Computed values

Within CCSD(T)//ωB97X-D3(BJ), the gas-phase dissociative ionization e⁻ + AuMe(N2) → AuMe⁺ + N2 + 2 e⁻ (remark: not checked against measurements) is found to have a thermodynamic threshold (T = 0 K) of 10.04 eV.
the gas-phase dissociative electron attachment e⁻ + SiH(OMe)3 → Si(OMe)3⁻ + H was studied in ωB97M-V//ωB97X-D3(BJ) (remark: not checked against measurements), where its thermodynamic threshold (T = 0 K) equals 2.64 eV.